{"compound": "monoclinic HfO2", "system": "Be-for-Hf substitution, defect charge of 0", "method": "r2SCAN", "remark": "such values missed their lab check; metastable, as the same atoms form a lower defect", "O 1s EB(defective) − EB(pristine) in the initial-state picture for an atom 1.7 Å from the defect centre [eV]": -0.07, "initial-state O 1s core-level binding-energy shift relative to the perfect crystal (single atom 1.8 Å from the defect center, lower value of the 2 inequivalent sites at that distance) [eV]": -0.12, "initial-state ΔEB(O 1s) w.r.t. perfect crystal (one atom at r = 1.8 Å from defect center, higher-valued of 2 site types at this r) [eV]": 0.06, "O 1s EB(defective) − EB(pristine) in the initial-state picture for an atom 2.3 Å from the defect centre [eV]": 1.50, "O 1s EB(defective) − EB(pristine) in the initial-state picture for an atom 2.4 Å from the defect centre [eV]": 2.02, "initial-state O 1s core-level binding-energy shift relative to the perfect crystal (single atom 2.7 Å from the defect center, lower value of the 2 inequivalent sites at that distance) [eV]": -0.64}
{"compound": "corundum (Al2O3)", "system": "F-for-O substitution neighboring a Hf-for-Al substitution, defect charge of 0", "method": "r2SCAN", "remark": "such values missed their lab check", "O 1s EB(defective) − EB(pristine) in the initial-state picture for an atom 2.1 Å from the defect centre [eV]": 0.07, "O 1s EB(defective) − EB(pristine) in the initial-state picture for an atom 2.2 Å from the defect centre [eV]": -0.15, "O 1s EB(defective) − EB(pristine) in the initial-state picture for an atom 2.5 Å from the defect centre [eV]": -0.73, "O 1s EB(defective) − EB(pristine) in the initial-state picture for an atom 2.6 Å from the defect centre [eV]": -0.73, "O 1s EB(defective) − EB(pristine) in the initial-state picture for an atom 2.7 Å from the defect centre [eV]": -0.14, "O 1s EB(defective) − EB(pristine) in the initial-state picture for an atom 3.0 Å from the defect centre [eV]": 0.16}